{"formula": "clean TiN (100) facet", "case": "reaction Mo(CO)6 → Mo(CO)5* + CO* at a full inhibitor layer of 2,2,6,6-tetramethyl-3,5-heptanedione (enol) (bound by Hthd → C11H19O2* + ½ H2; 1.7 per nm²), 1.78 nm² supercell, gas pressure 10 Pa", "xc": "transition-state theory on r²SCAN+rVV10", "remark": "not checked against measurements; an unconfirmed saddle; its electronic state is in doubt; the product can fall back, so it assumes a further step that takes 1 s; with estimated vibrations", "log₁₀ of the net reaction rate per surface site (s⁻¹) at 150 °C, side reactions ignored": -12.2, "log₁₀ of the net reaction rate per surface site (s⁻¹) at 250 °C, side reactions ignored": -12.9, "log₁₀ of the net reaction rate per surface site (s⁻¹) at 350 °C, side reactions ignored": -13.3}